DFT results

monoclinic KAlTe$_{2}$ (C2/c) / HSE06 / calculated least direct gap 2.84 eV
monoclinic BaPr$_{3}$Ni$_{4}$ (001) surface (P2$_{1}$/m), ISPIN = 1 / r²SCAN / surface energy 0.30 J/m2
HfS2 (P63mc) / r2SCAN+D4 / volume 23.1 Å³/atom
10-micron zincblende SiC film with a doping level of 5 x 10^15 cm^-3 / PBE electron-phonon scattering with PBE bands corrected to HSE06, in an energy-diffusion equation / electrons' drift velocity at breakdown 1.44 10⁷ cm/s
cubic Li$_{2}$ZnH$_{4}$ (Fd$\bar{3}$m) / r²SCAN / calculated band gap 3.23 eV
cubic Yb$_{3}$PtN (110) surface (Pm$\bar{3}$m) / r2SCAN+rVV10 / work function 2.91 eV
SnSe containing 10^18.25 Na atoms/cm³, grown at 320 °C and anion richness 1 (0 = anion-poor, 1 = anion-rich) / HSE (33% exact exchange) defect energies in mass action (remark: in holes, at the solubility limit) / log10 of the doping limit per cm³ 18.87
tetragonal Ru$_{2}$VSi (P4/mmm) / r²SCAN / density 9.07 g/cm³ / cohesive energy 6.05 eV/atom / states at Fermi level 0.406 per eV per atom
hexagonal Th$_{5}$Sn$_{4}$ (0001) surface (P6$_{3}$/mcm) / GGA-PBE / surface energy 1.19 J/m2
GaCl (C2/m) / r2SCAN+rVV10 / hole mass in the heaviest direction 26.42 mₑ / holes' distance to the next band at their edge 2.84 eV / electrons' least distance to the next band, among the states near their edge 0.74 eV / holes' least distance to the next band, among the states near their edge 2.75 eV / distance from the electrons' edge to the other spin's 0.00 eV / distance from the holes' edge to the other spin's 0.00 eV
GdSI (Pmmn) / the free ion's multiplets / free f ion's effective moment at 300 K 7.9 μB
hexagonal KCa(CO$_{3}$)F (P$\bar{6}$m2) / r²SCAN / net magnetic moment 0.00 μB/atom
monoclinic CaBi$_{2}$S$_{4}$ (C2/m) / r2SCAN+rVV10 / net magnetic moment 0.00 μB/atom
tetragonal RbBaNi$_{4}$As$_{4}$ (P4/mmm) / GGA-PBE / formation energy -0.52 eV/atom
Al$_{32}$Ga$_{16}$N$_{48}$ doped with carbon and strained to −2% / HSE (32% exact exchange) / energy over the unstrained binaries 53 meV per cation
trigonal KNaZn$_{2}$P$_{2}$ (P$\bar{3}$m1) / r2SCAN+rVV10 / volume 21.5 Å³/atom
tetragonal CsMo$_{2}$As$_{2}$ (I4/mmm) / r2SCAN+rVV10 / density 6.58 g/cm³ / energy above competing phases 10 meV/atom / cohesive energy 4.17 eV/atom / states at Fermi level 0.14 per eV per atom
rhombohedral CaNiF$_{6}$ (R$\bar{3}$) / r²SCAN / density 3.46 g/cm³ / energy above competing phases -95 meV/atom / cohesive energy 4.18 eV/atom
indium thorium bromide (In2ThBr6) (C2/c, no. 15) / HSE06 / calculated least direct gap 3.60 eV
CsSrAl5Sn (P4/nmm) / r2SCAN+rVV10 / volume 26.2 Å³/atom
orthorhombic K$_{2}$ZnSi$_{2}$O$_{6}$ (C222$_{1}$) / LDA / density 3.31 g/cm³
Hf4Al12H (Cmmm), no spin / r²SCAN / density 6.34 g/cm³ / cohesive energy 4.52 eV/atom / states at Fermi level 0.27 per eV per atom
hexagonal ScBe$_{2}$ (11$\bar{2}$2) surface (P6/mmm) / r²SCAN / work function 3.44 eV
orthorhombic BaTiO$_{3}$ (Pbcm), ISPIN = 1 / r2SCAN+rVV10 / formation energy -3.35 eV/atom; vs experiment: BaTiO3 (P4mm): formation enthalpy -1659.8 kJ/mol (298 K)